Simulation summary

Si4O5N2/Si(001) interface, N atom (bonded to 1 F at 1.43 Å and 2 Si at 1.75 to 1.76 Å; bonded to the added F; 3.7 Å into the amorphous Si4O5N2 from the interface) at an N dangling bond (backed by two Si) with added F (charge 0; 3.7 Å into the amorphous Si4O5N2 from the interface) in a stack by HSE06 (remark: one small model of the interface) → ground-state IAO charge of N -0.58 e
amorphous Al2O3 on amorphous InGa3Zn2O8, added N atom (bonded to 2 O at 1.21 to 1.27 Å and 1 Zn at 2.18 Å; 0.4 Å into the amorphous InGa3Zn2O8 from the interface) at N on O's site with added H (charge +6; 1.6 Å into the amorphous InGa3Zn2O8 from the interface) in a stack by HSE06 (remark: one small model of the interface; includes a wider rearrangement of the stack; an unsure alignment) → ground-state IAO charge of N 0.27 e
Si3N4 capped with SiO2, N atom (bonded to 3 Si at 1.73 to 1.79 Å; 2.5 Å from the defect's centre; 3.2 Å into the amorphous Si3N4 from the interface) at interstitial O (charge -2; 2.6 Å into the amorphous Si3N4 from the interface) in a stack by HSE06 (remark: one small model of the interface) → ground-state IAO charge of N -1.12 e
Al2SiO5/GaN(0001) interface, N atom (bonded to 1 Si at 1.79 Å and 3 Ga at 1.98 to 2.03 Å; bonded to the added Si; 1.5 Å into the GaN from the interface at the Ga face (0001) of GaN) at a Ga dangling bond (backed by three N) with Si in place of the Ga (charge +1; spin moment 1 μB; 1.0 Å into the GaN from the interface at the Ga face (0001) of GaN) in a stack by HSE06 (remark: one small model of the interface) → ground-state IAO charge of N -0.89 e
Si3N4/GaN (polar faces), N atom (bonded to 4 Ga at 1.90 to 2.01 Å; 2.3 Å from the defect's centre; 6.0 Å into the GaN from the interface at the N face (000-1) of GaN) at interstitial H (charge -1; 4.6 Å into the GaN from the interface at the N face (000-1) of GaN) in a stack by HSE06 (remark: one small model of the interface) → ground-state IAO charge of N -0.85 e
non-crystalline HfO2 layer over a non-crystalline In2O3 underlayer, added N atom (bonded to 1 O at 1.30 Å and 2 In at 2.17 to 2.24 Å; 3.9 Å into the amorphous In2O3 from the interface) at an O vacancy with 2 N in place of 2 O beside it (charge +3; spin moment 1 μB; 1.0 Å into the amorphous In2O3 from the interface) in a stack by HSE06 (remark: one small model of the interface; includes a wider rearrangement of the stack; an unsure alignment; atoms move off their sites; the defect has rebonded away from its first site) → ground-state IAO charge of N -0.32 e